First-principles data

## ScSe in #194
MS-PBEl results
calculated band gap: 0.00 eV

## Fe2Co in #65
PBEsol results
calculated band gap: 0.00 eV

## Ca3W2P6 in #139
HSE06 results
calculated band gap: 0.00 eV

## AuPS2 in #6, +2% equibiaxial strain in (100), other strain components zero
rev-vdW-DF2 results
calculated band gap: 0.35 eV

## YC8 in #191
HSE06 results
calculated band gap: 0.00 eV

## β-GaS, +2.25% uniaxial strain parallel to [0001]
vdW-DF-C09 results
calculated band gap: 1.62 eV
observed: unstrained GaS (P63/mmc): band gap = 2.5 eV

## Hf2PbC MAX phase, ε_biax = +1.5% in the (0001) plane
HSE06 results
calculated band gap: 0.00 eV

## NiP2O6 in C2/m
LC-ωPBE results
calculated band gap: 10.93 eV

## NbRu2Ni in #123
HSE06 results
calculated band gap: 0.00 eV

## lonsdaleite Ge, -1% uniaxial strain parallel to [1-100]
M06 results
calculated band gap: 0.85 eV

## Pt6CdAg3 in #6, ε_biax = +1.5% in the (010) plane
r²SCAN results
calculated band gap: 0.00 eV

## InAl4SbAs4 in Imm2, at 6 GPa
HSE06 results
calculated band gap: 0.89 eV